{"compound": "O vacancy with added H and F near the interface of amorphous HfO2 on amorphous In2O3", "system": "in the amorphous HfO2, 0.0 Å away from interface 1", "method": "HSE", "remark": "one site in one model; a lower structure may be missing; not checked against measurements", "binding energy (positive if bound) relative to a free H atom and a free F atom (charge +2 before and after) [eV]": 8.61, "binding energy (positive if bound) relative to a free H atom and a free F atom (Fermi level at the VBM of amorphous In2O3) [eV]": 8.61, "binding energy (positive if bound) relative to a free H atom and a free F atom (Fermi level at mid-gap of amorphous In2O3) [eV]": 8.61, "binding energy (positive if bound) relative to a free H atom and a free F atom (Fermi level at the CBM of amorphous In2O3) [eV]": 8.61}
{"compound": "O vacancy with added H and F near the interface of amorphous Al2O3 on amorphous InGaZnO4", "system": "in the amorphous InGaZnO4, 0.2 Å away from interface 1", "method": "HSE", "remark": "one site in one model; a lower structure may be missing; not checked against measurements", "binding energy (positive if bound) relative to a free H atom and a free F atom (charge +2 before and after) [eV]": 7.88, "binding energy (positive if bound) relative to a free H atom and a free F atom (Fermi level at the VBM of amorphous InGaZnO4) [eV]": 7.88, "binding energy (positive if bound) relative to a free H atom and a free F atom (Fermi level at mid-gap of amorphous InGaZnO4) [eV]": 7.88, "binding energy (positive if bound) relative to a free H atom and a free F atom (Fermi level at the CBM of amorphous InGaZnO4) [eV]": 7.88}